Computed values

Q: What does r²SCAN+rVV10 give for PbSe₃ (P2₁/m, no. 11)?
A: The mean atomic volume is 29.5 Å^3/atom.

Q: What does r²SCAN+U give for FeIn₂O₄ (I4₁/amd, no. 141)?
A: The mean Bader basin volume V_Bader of Fe is 12.7 Å3, the mean Bader basin volume V_Bader of In is 11.4 Å3 and the mean Bader basin volume V_Bader of O is 13.8 Å3.

Q: What does r²SCAN+U+rVV10 give for Br₄Fr₂Mn (P2₁/m, no. 11)?
A: The mean Bader basin volume V_Bader of Fr is 44.2 Å3, the mean Bader basin volume V_Bader of Mn is 14.8 Å3 and the mean Bader basin volume V_Bader of Br is 43.2 Å3.

Task: estimate the r2SCAN result for Co₂IrSb₆ (P3̄1m, no. 162).
Answer: absorptive part ε2 of the interband dielectric function averaged from 800 to 2500 nm 26

Q: What does r²SCAN+U give for CaCrF₆ (R3̄, no. 148)?
A: The valence-band hole effective mass within the ab plane is 12 m_e and the hole effective mass along the c axis is 23 m_e.

Task: estimate the r2SCAN result for ordered NbW₁.₅Mo₀.₅ (Imma, no. 74).
Answer: mean atomic volume 16.5 Å^3/atom

Q: What does r2SCAN give for Al₅Ca₂Zn₁₂ (R3̄m, no. 166)?
A: The spectral reflectance R(λ) at 450 nm is 76 %, the spectral reflectance R(λ) at 550 nm is 75 %, the spectral reflectance R(λ) at 633 nm is 74 % and the spectral reflectance R(λ) at 650 nm is 74 %.

Q: What does r²SCAN + spin-orbit coupling give for C₇H₄AgNO₅ (P2₁/c, no. 14)?
A: The valence-band spin-splitting energy is 0.00 meV, the spin-splitting parameter α of the valence band is 0.00 eV Å, the conduction-band spin splitting Δc is 0.00 meV and the coefficient α of the linear-in-k spin splitting in the conduction band is 0.00 eV Å.

Q: What does r²SCAN+rVV10 give for Bi₆IrNi (C2/m, no. 12)?
A: The Ni 3d projected DOS at the Fermi level (states/eV per Ni atom) is 0.68, the Ir 5d projected DOS at the Fermi level (states/eV per Ir atom) is 0.51, the Bi 6s projected DOS at the Fermi level (states/eV per Bi atom) is 0.064 and the Bi 6p projected DOS at the Fermi level (states/eV per Bi atom) is 0.31.

Q: What does r2SCAN give for GaIrPtTi (I4̄m2, no. 119)?
A: The mean atomic volume is 14.6 Å^3/atom.

Q: What does r2SCAN give for Y6GeS4 (Cmcm)?
A: The unscreened Drude plasma energy is 2.23 eV, the minimum unscreened ħω_p over polarizations is 1.72 eV, the lowest plasmon energy ħω_pl is 16.97 eV, the negative of the ratio of the real to the imaginary part of the permittivity at 633 nm is 0.58, the solar absorptance αs (opaque) is 46 % and the T_lum (film thickness 10 nm) is 49 %.

Task: estimate the r²SCAN+rVV10 shifted to the HSE06 gap result for Ba(NH3)2Se2 (P-1).
Answer: static index of refraction (electronic only) 1.99, high-frequency dielectric constant 3.95, refractive index at 589 nm 2.06, long-wavelength birefringence 0.211, birefringence Δn at 589 nm 0.237 and photon energy hν at the 1 per micron onset of direct absorption 2.79 eV

Q: What does r2SCAN give for Co₂Sb₂Y (I4/mmm, no. 139)?
A: The spectral reflectance R(λ) at 450 nm is 43 %, the spectral reflectance R(λ) at 550 nm is 46 %, the spectral reflectance R(λ) at 633 nm is 45 % and the spectral reflectance R(λ) at 650 nm is 45 %.

Q: What does r2SCAN give for CaSc (P4/nmm, no. 129)?
A: The spectral reflectance R(λ) at 450 nm is 45 %, the spectral reflectance R(λ) at 550 nm is 69 %, the spectral reflectance R(λ) at 633 nm is 67 % and the spectral reflectance R(λ) at 650 nm is 67 %.

Q: What does r2SCAN give for Al₉Ir₈Ti₁₃ (R3m, no. 160)?
A: The Ti 3d projected DOS at the Fermi level (states/eV per Ti atom) is 0.078, the Ir 5d projected DOS at the Fermi level (states/eV per Ir atom) is 0.028 and the Al 3p projected DOS at the Fermi level (states/eV per Al atom) is 0.023.

Task: estimate the r2SCAN result for AsCa₂PZn (Cmc2₁, no. 36).
Answer: computed Eg (direct) 1.47 eV

Q: What does r2SCAN give for monoclinic scandium oxyfluoride (P2₁/c, no. 14)?
A: The mean Bader basin volume V_Bader of Sc is 8.3 Å3, the mean Bader basin volume V_Bader of O is 12.9 Å3 and the mean Bader basin volume V_Bader of F is 13.1 Å3.

Task: estimate the r²SCAN+U result for Sr2NiNbO6 (I4/m).
Answer: absorptive part ε2 of the interband dielectric function averaged from 800 to 2500 nm 4.0

Task: estimate the r²SCAN+U result for Br₅ClCs₂U (I4mm, no. 107).
Answer: valence-band hole effective mass within the ab plane 8.3 m_e and hole effective mass along the c axis 9.6 m_e

Q: What does r2SCAN give for Nb₂O₈Sr₃ (R3̄m, no. 166)?
A: The avg. Bader charge (Sr) is 1.66 e, the avg. Bader charge (Nb) is 2.65 e and the avg. Bader charge (O) is -1.29 e.

Task: estimate the r2SCAN result for AgZn2WO6 (P1).
Answer: computed V(∂Eg^dir/∂V) -0.25 eV, logarithmic derivative of the magnetic moment with respect to volume 0.47 and bulk modulus under hydrostatic loading 68.5 GPa

Task: estimate the r²SCAN+rVV10 result for C13H10Br2N2 (C2/c).
Answer: per-atom electron population of the occupied C(2p) states 2.7, occupied C 2p band center relative to the valence band maximum -4.24 eV, per-atom electron population of the occupied H(1s) states 0.7, occupied H 1s band center relative to the valence band maximum -4.86 eV, per-atom electron population of the occupied N(2p) states 3.5 and occupied N 2p band center relative to the valence band maximum -2.67 eV

Q: What does HSE06 give for Ba₂F₉Zn₂ (Pnma, no. 62)?
A: The computed band gap is 0.18 eV.

Task: estimate the r2SCAN result for In₅Mg₄Sc (P4/mmm, no. 123).
Answer: total magnetic moment per atom 0.00 μB/atom

Q: What does r2SCAN give for In₄La₅Pt₂ (Pbam, no. 55)?
A: The density of states at the Fermi energy including spin-orbit interaction is 0.63 per eV per atom.

Task: estimate the r²SCAN+rVV10 result for C₁₅H₁₄Br₂O₄ (P1̄, no. 2).
Answer: per-atom electron population of the occupied Br(4p) states 5.0 and occupied Br 4p band center relative to the valence band maximum -2.56 eV

Task: estimate the r2SCAN result for GaS₂Y₃ (Immm, no. 71).
Answer: S NQCC (absolute value) 0.340 MHz and highest-frequency S NQR line 0.173 MHz

Q: What does r2SCAN give for ordered MgIn₀.₅Al₀.₅F₄ (C2/m, no. 12)?
A: The mean Bader basin volume V_Bader of Mg is 4.9 Å3, the mean Bader basin volume V_Bader of In is 26.6 Å3, the mean Bader basin volume V_Bader of Al is 3.0 Å3 and the mean Bader basin volume V_Bader of F is 15.5 Å3.

Q: What does r2SCAN give for Ca₃Rh₄Sn₂ (C2/m, no. 12)?
A: The Rh–Rh nearest-neighbor distance is 2.59 angstrom, the shortest Rh–Sn bond length is 2.62 angstrom and the shortest Ca–Rh bond length is 2.93 angstrom.

Task: estimate the r2SCAN result for CaNi₂P₄ (Fddd, no. 70).
Answer: mean atomic volume 16.1 Å^3/atom

Q: What does r2SCAN give for RuZn (P4/nmm)?
A: The real part of the dielectric function at 633 nm is 21 and the optical dielectric constant (imaginary part, 633 nm) is 53.

Q: What does r2SCAN give for ordered Hf₀.₅Zr₀.₅Fe₅ (Pmmm, no. 47)?
A: The mean atomic volume is 13.8 Å^3/atom.